Simulation summary

4H-SiC (P63mc), B on Si's site next to Ge on Si's site, 4H polytype, charge 0, spin 1/2, on the hexagonal site of Si and the hexagonal site of Si, about C1 symmetry, nucleus: C with 4 Si at 1.88 to 1.89 Å, 2.96 Å from the atom with the most spin / r2SCAN on HSE06 geometries (remark: in a test radical the isotropic part was over 25% off the all-electron value) / carbon-13 contact hyperfine coupling: 15.5 MHz / dipolar part of the ¹³C hyperfine interaction, (A∥ − A_iso)/2: 5.03 MHz